{"formula": "triclinic NaSr15Ir8Ta8O48", "sg": "P1, #1", "case": "(001) face", "xc": "r2SCAN", "surface formation energy [J m-2]": 1.43}
{"formula": "hexagonal ScNiAs", "sg": "P63/mmc, #194", "xc": "r2SCAN", "ΔEf [eV per atom]": -1.06}
{"formula": "monoclinic CsAl2Ti2F15", "sg": "C2, #5", "xc": "r2SCAN", "density [g cm⁻³]": 3.44, "energy above the lowest-energy combination of other phases [meV/atom]": 16, "cohesive energy (E_coh) [eV per atom]": 5.23}
{"formula": "delta′-LiAl3", "sg": "Pm-3m", "case": "(111) surface", "xc": "r2SCAN", "surface formation energy [J m-2]": 0.81}
{"formula": "monoclinic ZnIn3V4O16", "sg": "P2/m, #10", "xc": "r²SCAN+U", "ΔEf [eV per atom]": -2.08}
{"formula": "monoclinic Zr7TiNi8BAs7", "sg": "Cm, #8", "xc": "r2SCAN", "rigidity modulus [GPa]": 80, "modulus of elasticity [GPa]": 207}
{"formula": "rock salt NdO", "case": "(100) face", "xc": "r2SCAN", "r2SCAN-calculated energy of nondissociative adsorption of NH3 [eV]": -0.80}
{"formula": "cubic Fe3Zn", "sg": "Fm-3m, #225", "xc": "r2SCAN", "V/N [Å^3/atom]": 12.2}
{"formula": "K6PdI4", "sg": "R-3c", "xc": "r²SCAN+rVV10", "V/N [Å^3/atom]": 41.5}
{"formula": "monoclinic La2Tm3Ru2", "sg": "C2/c, #15", "case": "(100) face", "xc": "r2SCAN", "surface formation energy [J m-2]": 0.99}
{"formula": "PbCdI4", "sg": "P21/c", "xc": "r²SCAN+rVV10", "rigidity modulus [GPa]": 6, "modulus of elasticity [GPa]": 16}
{"formula": "BeGaAlGeN4", "sg": "I-4", "case": "(103) surface", "xc": "r2SCAN", "remark": "may be polar", "surface formation energy [J m-2]": 2.84}
{"formula": "orthorhombic Ca3MgO4", "sg": "Cmmm, #65", "case": "(010) face", "xc": "r2SCAN", "surface formation energy [J m-2]": 0.79}
{"formula": "monoclinic La2MgZrO6", "sg": "P21/c, #14", "xc": "HSE06", "static k value": 26.8}
{"formula": "hexagonal Cu2GeO3", "sg": "P63/m, #176", "xc": "HSE06", "calculated band-gap energy [eV]": 1.84}
{"formula": "orthorhombic CoIr2", "sg": "Immm, #71", "xc": "r2SCAN", "max. atomic moment [μB]": 1.78, "magnetization [T]": 0.48, "magnitude of the spin polarisation of the Fermi-level density of states [%]": 1, "energy of the lowest non-ferromagnetic order relative to the ferromagnetic state [meV per magnetic atom]": 7}
{"formula": "monoclinic NaCaHO", "sg": "Pm, #6", "case": "start: r²SCAN", "xc": "G0W0 from r²SCAN", "lowest direct QP gap from one-shot GW starting from r2SCAN [eV]": 6.45, "energy difference between the lowest direct and fundamental quasiparticle gaps (G₀W₀, r²SCAN starting point) [eV]": 0.07}
{"formula": "cubic SrIrAs", "sg": "P213, #198", "xc": "r2SCAN", "V/N [Å^3/atom]": 23.3}
{"formula": "orthorhombic Zr2VAl3", "sg": "Cmcm, #63", "xc": "r2SCAN", "density [g cm⁻³]": 4.86, "energy above the lowest-energy combination of other phases [meV/atom]": -25, "cohesive energy (E_coh) [eV per atom]": 5.00, "DOS at the Fermi level [per eV per atom]": 0.15}
{"formula": "rhombohedral LiZnSnSbO6", "sg": "R3, #146", "xc": "r²SCAN+rVV10", "density [g cm⁻³]": 6.34, "energy above the lowest-energy combination of other phases [meV/atom]": 25}
{"formula": "monoclinic NaGaH3", "sg": "P21/c, #14", "xc": "HSE06", "calculated band-gap energy [eV]": 4.00}
{"formula": "Bi2In3O8", "sg": "C2/m", "case": "(100) surface", "xc": "r2SCAN", "r2SCAN-calculated energy of nondissociative adsorption of H2 [eV]": -0.07}
{"formula": "orthorhombic RbNaNi2RhPtAl2Si2", "sg": "Pmm2, #25", "xc": "r²SCAN+rVV10", "V/N [Å^3/atom]": 18.3}
{"formula": "ReB2-type MnB2", "sg": "P63/mmc, #194", "case": "dilute Cu impurity", "xc": "r2SCAN", "copper heat of solution [eV]": 1.55, "ΔH_sol(Cu) at saturation [eV]": 1.55, "V(cell with one Cu solute) − V(pristine cell) [Å3]": 3.1, "heat of solution at saturation minus that from the element [eV]": 0.00}